At the DFT-PBE level, Mn2BS4 (space group Fd-3m) shows a formation energy per atom of -0.39 eV atom⁻¹.
At the DFT (r2SCAN) level, ScCN2F (space group P2/m, monoclinic) shows a bulk elastic modulus of 69 GPa.
According to DFT-PBE, InCl3 (indium(III) chloride) (space group Cmc2_1, orthorhombic) has a net magnetic moment μ of 0.00 μB per atom.
According to DFT (r2SCAN), ReTeSe (space group F-43m, cubic) has an average volume per atom of 22.7 Å³ per atom.